{"compound": "RuC₄O₄", "space_group": "Ibam", "method": "PBE0", "calculated largest spacing between adjacent energy levels near the Fermi level [eV]": 3.844, "calculated energy gap between occupied and unoccupied states [eV]": 3.844}
{"compound": "ZrSnSe4", "system": "sheet", "method": "rSCAN", "electronic density of states near the Fermi level (within about 0.4 eV) [states/eV per atom]": 0.197}
{"compound": "Ti2NbSb", "space_group": "P4/mmm", "method": "HSE06", "remark": "doubtful: it includes the strain energy of another functional's geometry", "heat of formation [eV/atom]": -0.4}
{"compound": "Ag₂Cu₂TeO₆", "system": "(010) film, about 9 Å thick (on the ordered crystal's own axes), with Co for the outermost Cu", "method": "PBEsol", "highest spin moment of any atom [Bohr magnetons]": 2.361}
{"compound": "Nb2AlSb3", "space_group": "P-4m2", "system": "Si substituting for Sb (8-fold site), 1 in 24", "method": "r2SCAN", "energy of substitution [eV]": -0.6}
{"compound": "V₅BGe₃", "space_group": "P6₃/mcm", "system": "point defect Pb_Ge, 8.33% Pb", "method": "PBEsol", "electronic density of states near the Fermi level (within about 0.4 eV) [states/eV per atom]": 0.760}
{"compound": "MgLaZn", "space_group": "P6̄2m", "method": "MACE-MPA-0 (machine-learned potential)", "Hill shear modulus [GPa]": 22.71, "Young's modulus (Voigt–Reuss–Hill average) [GPa]": 58.03, "stiffness matrix element C11 [GPa]": 62.61, "stiffness matrix element C12 [GPa]": 24.65, "stiffness matrix element C13 [GPa]": 37.54, "stiffness matrix element C33 [GPa]": 73.22}
{"compound": "RhNi₃Ge₄", "space_group": "Pm", "method": "PBEsol", "electronic density of states near the Fermi level (within about 0.4 eV) [states/eV per atom]": 0.325}
{"compound": "MnFe₂Pd₂Ni₇", "space_group": "P4̄m2", "system": "point defect Pt_Pd, 1 in 8", "method": "PBEsol", "energy of substitution [eV]": -0.5}
{"compound": "K₃BP₂", "space_group": "C2/c", "system": "point defect Se_P, 1 in 8", "method": "HSE06", "calculated largest spacing between adjacent energy levels near the Fermi level [eV]": 1.115, "calculated energy gap between occupied and unoccupied states [eV]": 0.887, "net spin magnetization integrated over the cell [Bohr magnetons]": 1, "highest spin moment of any atom [Bohr magnetons]": 0.215}
{"compound": "W₃MoS₃Te₅", "space_group": "P1", "system": "point defect Vac_Te⁰ (site 3 of 5), 24-atom cell, from the pure elements", "method": "SevenNet-0 (machine-learned potential)", "remark": "doubtful: it includes the strain energy of another functional's geometry", "formation energy [eV]": 2.1}
{"compound": "Hf₄Co₇Ge₆", "space_group": "Im3̄m", "system": "point defect Cd_Ge, 1 in 12", "method": "r2SCAN", "energy of substitution [eV]": 1.8}
{"compound": "(100)-oriented InGa₃AlP₅ surface", "space_group": "Imm2", "system": "5.9 Å film", "method": "r2SCAN", "calculated energy gap [eV]": 0.5}
{"compound": "(101̄0)-oriented Ti₂Al surface", "space_group": "P6̄2m", "system": "8.7 Å film", "method": "r2SCAN", "E_surf [J/m²]": 1.9}
{"compound": "MgIn₄Ga₄", "space_group": "I4/mmm", "method": "PET-OMat-S (machine-learned potential)", "remark": "doubtful: it relaxed to a cell whose proportions differ from the given one's by over 8%", "stiffness matrix element C11 [GPa]": 37.71, "stiffness matrix element C12 [GPa]": 38.39, "stiffness matrix element C13 [GPa]": 32.09, "stiffness matrix element C33 [GPa]": 42.92, "stiffness matrix element C44 [GPa]": 1.51}
{"compound": "TaNbO4", "space_group": "I41", "system": "neutral O vacancy (site 2 of 4), 24-atom cell", "method": "DD-r2SCANH+SOC", "calculated largest spacing between adjacent energy levels near the Fermi level [eV]": 0.889, "calculated energy gap between occupied and unoccupied states [eV]": 0.889}
{"compound": "V2Mn3CoSi2", "space_group": "R3m", "system": "neutral Mn vacancy (site 1 of 3), 32-atom cell, from the pure elements", "method": "HSE06", "remark": "doubtful: it includes the strain energy of another functional's geometry", "formation energy [eV]": 1.3}
{"compound": "CaYAu₂Ga₄", "space_group": "Amm2", "method": "OFR2", "electronic density of states near the Fermi level (within about 0.4 eV) [states/eV per atom]": 0.280}
{"compound": "(101̄1)-oriented RhCo₂Al₄ surface", "space_group": "R3̄m", "system": "10.4 Å film", "method": "PET-OMat-S (machine-learned potential)", "E_surf [J/m²]": 1.9}
{"compound": "SrAgAuSiTe₃Se", "space_group": "P1", "method": "PBEsol", "remark": "doubtful: the cell and its end members may not have kept one structure", "energy of mixing ΔE_mix (reference states: SrAg₂SiTe₃Se and SrAu₂SiTe₃Se, both in space group P1) [meV atom⁻¹]": -9.899}
{"compound": "Mn₄GaGe₃", "space_group": "R3", "method": "PBEsol", "lattice parameter a [Å]": 6.555, "c-axis length [Å]": 8.199}
{"compound": "IrCo", "space_group": "R3m", "system": "point defect Ru_Co (site 4 of 4), 25% Ru", "method": "MGGAC", "remark": "not the ground state", "electronic density of states near the Fermi level (within about 0.4 eV) [states/eV per atom]": 0.951, "spin polarization near EF [%]": -19.37, "net spin magnetization integrated over the cell [Bohr magnetons]": 6.03, "highest spin moment of any atom [Bohr magnetons]": 2.036}
{"compound": "K₂AgBi", "space_group": "Cmcm", "system": "point defect Sn_Bi, 1 in 8", "method": "PBEsol", "net spin magnetization integrated over the cell [Bohr magnetons]": 1, "highest spin moment of any atom [Bohr magnetons]": 0.221}
{"compound": "Li4La3SbO8", "space_group": "I4mm", "method": "HSE06", "heat of formation [eV/atom]": -2.5}